formula  symmetry  case  theory  result
CoIrTa4(101) surface  P4/mcc  5.9 Å thick film  PET-OMat-S (machine-learned potential)  E_surf 2.52 J/m²
FeCaC  P4/nmm  -  HSE12s  density of states within about 0.2 eV of the Fermi energy 0.317 states/eV per atom